SnHfTe4 (P3m1), superlattice, 1/1 stacking by MACE-MPA-0 (machine-learned potential) (remark: doubtful: it relaxed to a cell whose proportions differ from the given one's by over 8%) => energy of formation -0.49 eV per atom
InTlHf2Sc4 (P4/mmm), superlattice, 3/3 stacking by HISS => density of states within about 0.4 eV of the Fermi level 0.751 states/eV per atom